Computed values

V_O near the SiO2/Al0.25Ga0.75N interface on the polar faces of Al0.25Ga0.75N, 1.0 Å into the amorphous SiO2 from interface 1, the metal face, (0001), of Al0.25Ga0.75N against SiO2, at a site bonded to 1 Al + 1 Si; TASK (remark: one site in one model; the same calculation in HSE06 missed its lab check); (0/-2) charge transition level above the VBM of Al0.25Ga0.75N 3.68 eV
tetragonal ZrSiO4 (I41/amd, no. 141), N_O defect, charge +2, spin 1/2, about C1 symmetry, nucleus: O with 1 N at 1.40 Å, 1 Si at 1.78 Å and 2 Zr at 2.45 to 2.53 Å, 1.4 Å from the atom with the most spin; PBEsol on HSE06 geometries (remark: a lower, rearranged state exists); ¹⁷O isotropic hyperfine coupling constant -13.6 MHz; A_dip(¹⁷O) (A∥ = A_iso + 2A_dip) -15.3 MHz; ¹⁷O quadrupole coupling constant -11.8 MHz; local spin population from Voronoi analysis 0.083 electrons
inward migration of O at the Ni-terminated (100) surface of δ-Ni2Si, axes b < a < c, 1.9 O atoms/nm², from its most stable site up to 2.15 Å deep to that 2.15 to 4.3 Å deep; BEEF-vdW on rescaled rev-vdW-DF2 geometries (remark: not checked against measurements; a whole plane shifted sideways, so it may depend on the slab's size; a lower route may have been missed; not the effective barrier, as the route passes a lower minimum that would trap the atom); saddle-point energy relative to the initial site, ZPE not included 1.46 eV
the gas-phase ligand exchange Ir(Me-amd)(CO)2 + SiH2Cl2 → IrCl(CO)2 + SiH2ClN(C(CH3)(NCH3))(CH3), Me-amd: N,N'-dimethylacetamidinate; ωB97M-V//ωB97X-D3(BJ) (remark: not checked against measurements); molar reaction enthalpy ΔrH at T = 298 K 81.9 kJ/mol; Gibbs free energy change for the reaction at 100 °C and 1 bar 76.8 kJ/mol; Gibbs free energy change for the reaction at 200 °C and 1 bar 74.9 kJ/mol; Gibbs free energy change for the reaction at 300 °C and 1 bar 73.0 kJ/mol; Gibbs free energy change for the reaction at 400 °C and 1 bar 71.0 kJ/mol